| Formula | Theory | Remark | Reaction energy with each species adsorbed separately [eV] |
|---|---|---|---|
| reaction ScCpCl* → ScCl* + (Cp)* on Sc/Si-terminated ScSi(010) (axes c < a < b) | r2SCAN+rVV10//rev-vdW-DF2 | this method puts whole depositions too far uphill; the program warned about an electronic state | 1.08 |
| SiCl$_{3}$* → SiCl$_{2}$* + Cl* on Mo(111) | r2SCAN+rVV10//rev-vdW-DF2 | not checked against measurements | -0.73 |